- HfTi3Al2 [P-3m1]: DFT (PBEsol) electronic density of states near the Fermi level (within about 0.4 eV) 0.999 states/eV per atom
- trigonal NiCu₂ [#164], neutral antisite Cu on the Ni sublattice, Cu-rich limit, 27-atom supercell: DFT (PBEsol) formation energy E_f 0.04 eV